Calculated properties

Mo-Ni compound Mo2Ni [Fm-3m] by LDA → mass density 9.231 g/cm³, average nearest-neighbour interatomic distance 2.446 Å, a 5.650 Å, average distance from the Ni site to its 8 nearest neighbors 2.446 Å
O4SiTi [Cmmm] by PBEsol → mass density 4.249 g/cm³, average nearest-neighbour interatomic distance 1.826 Å, a 6.239 Å, unit cell dimension b 6.294 Å, unit cell dimension c 2.785 Å, average distance from the Ti site to its 6 nearest neighbors 1.939 Å